{"compound": "TiO2", "space_group": "P42/nmc", "system": "at 7.5 GPa", "method": "LDA", "ΔH relative to P21/c [meV/atom]": 103.2}